DFT results

Calculations on Li7Cu (C2/m) with PET-OMat-S (machine-learned potential) yield a lowest zone-center optical phonon frequency (negative if imaginary) of 77.97 1/cm.
Calculations on Zn3SnPb2As3Sb3 (Cm) with DFT (PBEsol) yield a lowest zone-center optical phonon frequency (negative if imaginary) of 30.82 1/cm.
With SevenNet-0 (machine-learned potential), we obtain for TaRhCoCd (I-4m2) (remark: doubtful: it relaxed to a cell whose proportions differ from the given one's by over 8%) a lowest zone-center optical phonon frequency (negative if imaginary) of 78.83 1/cm.
Calculations on Hf2TaPdSi4 (Pmm2) with MACE-MPA-0 (machine-learned potential) yield a lowest zone-center optical phonon frequency (negative if imaginary) of 17.81 1/cm.
Calculations on FePd2Au (R-3m) with PET-OMat-S (machine-learned potential) yield a lowest zone-center optical phonon frequency (negative if imaginary) of 51.77 1/cm.
With DFT (PBEsol), we obtain for Sr2NiH4 (I4/mmm) a lowest zone-center optical phonon frequency (negative if imaginary) of 98.78 1/cm.
Calculations on C12H20CoN2O12 (C2/m) with rVV10 yield a lowest zone-center optical phonon frequency (negative if imaginary) of -336.0 1/cm.
With rev-vdW-DF2, we obtain for orthorhombic silicon diselenide (Ibam) (+3% biaxial strain parallel to (001), zero out-of-plane strain) a lowest zone-center optical phonon frequency (negative if imaginary) of 43.73 1/cm.
With CHGNet 0.3.0 (machine-learned potential), we obtain for Sr3MnBi2O9 (P-3m1) a lowest zone-center optical phonon frequency (negative if imaginary) of -214.1 1/cm.
Calculations on NaCuI6 (P-1) with PET-OMAD-S (machine-learned potential) yield a lowest zone-center optical phonon frequency (negative if imaginary) of 21.63 1/cm.
Calculations on Sr2ZrTiO6 (C2/m) with SevenNet-0 (machine-learned potential) yield a lowest zone-center optical phonon frequency (negative if imaginary) of 52.56 1/cm.
With MACE-MPA-0 (machine-learned potential), we obtain for TaNbInSi (P-3m1) a lowest zone-center optical phonon frequency (negative if imaginary) of 61.31 1/cm.
Calculations on Cd2ZnS2Se (P3m1) (at 1.5 GPa) with Stillinger-Weber (force field) yield a lowest zone-center optical phonon frequency (negative if imaginary) of 73.34 1/cm.
Calculations on sodium lanthanum titanate (R3) with SevenNet-0+D3(BJ) (machine-learned potential) yield a lowest zone-center optical phonon frequency (negative if imaginary) of 23.15 1/cm.
With MACE-MPA-0 (machine-learned potential), we obtain for LiBeP (P63/mmc) a lowest zone-center optical phonon frequency (negative if imaginary) of 106.3 1/cm.
With hybrid DFT (HSE06), we obtain for RuVCoGa (F-43m) a lowest zone-center optical phonon frequency (negative if imaginary) of 209.6 1/cm.
With DFT (r2SCAN), we obtain for CuZr (Pm-3m) (+4.5% uniaxial strain along [111]) a lowest zone-center optical phonon frequency (negative if imaginary) of 130.8 1/cm.
Calculations on Cd7Cu (Cmmm) with DFT (PBEsol) yield a lowest zone-center optical phonon frequency (negative if imaginary) of 34.90 1/cm.
With PET-MAD-S 1.6 (machine-learned potential), we obtain for Zr3VC2P2 (P-3m1) a lowest zone-center optical phonon frequency (negative if imaginary) of 66.50 1/cm.
With GFN1-xTB (tight binding), we obtain for SnGeSi3 (C2/m) a lowest zone-center optical phonon frequency (negative if imaginary) of 42.19 1/cm.
With vdW-DF2, we obtain for Ag3CuF8 (R-3m) a lowest zone-center optical phonon frequency (negative if imaginary) of 37.02 1/cm.
With DFT (PBEsol), we obtain for Li4NCl (R-3m) (-1.5% (10-10) biaxial strain) a lowest zone-center optical phonon frequency (negative if imaginary) of 145.6 1/cm, a mean high-frequency relative permittivity of 4.125 and a zero-frequency electronic refractive index (directional average) of 2.031.
Calculations on CdHfNbC (P2/m) with hybrid DFT (HSE06) yield a lowest zone-center optical phonon frequency (negative if imaginary) of 61.03 1/cm.
Calculations on Ti2Co3Al (R-3m) with DFT (PBEsol) yield a lowest zone-center optical phonon frequency (negative if imaginary) of 43.03 1/cm.